Computed values

Formula & System & Theory & Remark & Log10 of the uptake rate on W(110) over that on nitrided HfO2 (150 °C) & Log10 of the uptake rate on W(110) over that on nitrided HfO2 (250 °C) & Log10 of the uptake rate on W(110) over that on nitrided HfO2 (350 °C) \\
\hline
bare W(110) versus aminated monoclinic HfO2(001), with 3.8 bridging NH2 and 3.8 bridging OH per nm² & initial uptake of tetrakis(dimethylamido)hafnium with no inhibitor, precursor at 10 Pa & transition-state theory on r²SCAN+rVV10 (no better than guessing on published processes) & this method missed its lab check on sticking probabilities; first steps on ideal surfaces, not a film's selectivity; the slab has a lower form; this approach missed its lab check on selectivity; uptake on W(110) may be too high & 0.0 & 0.0 & 0.3 \\